DFT results

Within PBEsol, OSe₃Te (P1) (+1.5% axial strain in the [010] direction) is found to have an energy relative to the unstrained cell of 0.527 meV/atom and a uniaxial stress, positive in tension of 0.517 GPa.

Within SevenNet-l3i5 (machine-learned potential), AgBa₂F₂LiTe₂ (P4̄m2) (+6.75% shear, axes [001] and [100]) is found to have an energy relative to the unstrained cell of 6.797 meV/atom and a shear stress of 1.265 GPa.

Ge₅Si₅Sn₄ (R3m) (ε_biax = +2% in the (0001) plane) was studied in PET-OMat-S (machine-learned potential), where its energy relative to the unstrained cell equals 7.839 meV/atom and its mean in-plane stress, positive in tension equals 2.345 GPa.

Within PET-OMat-S (machine-learned potential), CaCu5-type Co₅Y (+0.75% shear, axes [112̄0] and [11̄00]) is found to have an energy relative to the unstrained cell of 0.114 meV/atom and a shear stress of 0.359 GPa.

NpH3 (P-3m1) (+3.6% biaxial strain in the (0001) plane, other dimensions held) was studied in PBEsol (remark: doubtful), where its energy relative to the unstrained cell equals 16.02 meV/atom.

Within PET-OMat-S (machine-learned potential), ordered In₀.₆Ga₀.₄P₀.₄As₀.₆ (Imm2) (ε_biax = -2.4% in the (010) plane) is found to have an energy relative to the unstrained cell of 11.41 meV/atom and a mean in-plane stress, positive in tension of -2.935 GPa.

okayamalite (B₂Ca₂O₇Si) (+2% axial strain in the [100] direction) was studied in PET-OMAD-S (machine-learned potential), where its energy relative to the unstrained cell equals 3.028 meV/atom and its uniaxial stress, positive in tension equals 4.795 GPa.

Within PET-OMAD-S (machine-learned potential), ordered InGaS₀.₅Te₂.₅ (Cm) (ε_biax = +1.5% in the (100) plane) is found to have an energy relative to the unstrained cell of 2.568 meV/atom and a mean in-plane stress, positive in tension of 0.852 GPa.

ordered Ge₀.₅Sn₀.₅S₀.₅Te₀.₅ (R3m) (+5.4% shear, axes [112̄0] and [0001]) was studied in r2SCAN, where its energy relative to the unstrained cell equals 6.641 meV/atom and its shear stress equals 1.459 GPa.

ordered LuSe₀.₈S₀.₂ (I4/mmm) (ε_biax = -2% in the (001) plane) was studied in PET-MAD-S 1.6 (machine-learned potential), where its energy relative to the unstrained cell equals 13.63 meV/atom and its mean in-plane stress, positive in tension equals -5.303 GPa.

Within Tersoff (force field), 87R-silicon carbide (ε_biax = +2.4% in the (112̄0) plane) is found to have an energy relative to the unstrained cell of 19.81 meV/atom and a mean in-plane stress, positive in tension of 12.55 GPa.

Within LDA, a 2D sheet of SnS₂ (tin disulfide) (under an in-plane biaxial strain of +3%) is found to have an energy relative to the unstrained cell of 19.56 meV/atom and a mean in-plane stress, positive in tension of 2.575 N/m.